DFT results

The reaction O-H* + Hf(MeCp)2Me(OMe) → O-Hf(MeCp)2(OMe)* + CH4 (Hf(MeCp)2Me(OMe) = methoxo(methyl)bis(methylcyclopentadienyl)hafnium) at a full inhibitor layer of trimethoxy(propyl)silane (bound by Si(nPr)(OMe)3 + H* → SiC5H13O2* + CH4O; 2.8 per nm²), less one molecule per cell, on amorphous SiO2 with 4.1 OH/nm² (1.45 nm² cell, gas at 10 Pa) was studied in transition-state theory on optB88-vdW//r2SCAN+rVV10 (remark: not checked against measurements; a spectator ligand has slipped on or left its metal; an unconfirmed saddle; one patch of a glass that a learned potential made; the separated products may be too high; the slab has a lower form; with estimated vibrations), where its log10 of net reaction events per site per second at 150 °C, disregarding competing reactions equals -2.2, its log10 of net reaction events per site per second at 250 °C, disregarding competing reactions equals -2.4 and its log10 of net reaction events per site per second at 350 °C, disregarding competing reactions equals -2.4.